Task: estimate the r2SCAN+rVV10 with HSE06 band edges result for a potassium-for-barium substitution in Ba3In2P4 in C2/c, no. 15 (site 8f at 0.12 0.37 0.54).
Answer: transition level above valence band (0/-1) 0.02 eV and transition level below conduction band (0/-1) 1.80 eV

Q: What does r2SCAN meta-GGA give for L12 YbIn3?
A: The formation energy is -0.48 eV/atom.

Q: What does HSE06 hybrid DFT give for a defect pair of a chlorine-for-sulfur substitution and a sulfur-site vacancy in zincblende zinc monosulfide in F-43m, no. 216 (remark: the host may rearrange around Cl_S–v_S(-1))?
A: The net spin moment (charge -1) is 0 μB.

Task: estimate the r2SCAN meta-GGA result for a (010)-oriented surface of CdGeAsP in Cc, no. 9 (terminated by P over Ge, from the bulk band edges).
Answer: ionization energy 5.15 eV